Computed values

An O atom (neighbours In at 2.04 Å (which has 5 O), Zn at 2.06 Å (5 O), Zn at 2.12 Å (4 O), In at 2.13 Å (5 O)) in non-crystalline In-Zn oxide of metal composition In:Zn = 1:2 (sample 2, generated by quenching, no defect introduced, smeared by 1 eV, energy axis anchored to the peak position measured for ZnO) was studied in LAK with a full core hole on r2SCAN geometries (remark: such values missed their lab check; a learned potential made the glass), where its onset of the O K-edge absorption (where the cross-section reaches 0.25 Mb) equals 531.72 eV, its centroid of the O K-edge absorption (over 528 to 548 eV) equals 538.46 eV, its peak energy of the O K-edge absorption (1st of 5 peaks) equals 533.4 eV, its peak energy of the O K-edge absorption (2nd of 5 peaks) equals 535.2 eV, its peak energy of the O K-edge absorption (3rd of 5 peaks) equals 537.2 eV and its peak energy of the O K-edge absorption (4th of 5 peaks) equals 542.7 eV.